Computed values

## BaGeSi (P213)
r2SCAN shifted to the HSE06 gap results
n∞: 4.82
optical dielectric constant: 23.2
real part of the complex refractive index at 589 nm: 4.55
photon energy at which the direct absorption coefficient reaches 1 μm⁻¹: 0.52 eV
calculated onset–gap separation (E_onset − E_gap): 0.09 eV
photon energy at which the direct absorption coefficient reaches 10 μm⁻¹: 1.21 eV

## HgZr(AsO4)2 (C2/m)
r2SCAN with spin–orbit coupling results
energy separation of the spin-split valence bands: 0.00 meV
spin-splitting coefficient αVB: 0.00 eV Å
SOC-induced conduction-band spin splitting: 0.00 meV
conduction-band spin-splitting constant α: 0.00 eV Å

## Sr2PtZrO6 (Fm-3m)
DFT-r2SCAN results
distance between the nearest platinum and oxygen atoms: 1.99 Å
distance between the nearest zirconium and oxygen atoms: 2.05 Å
distance between the nearest strontium and oxygen atoms: 2.86 Å

## CsV2Br6 (C2/m)
r2SCAN+U+rVV10 results
atomic volume: 34.8 Å3/atom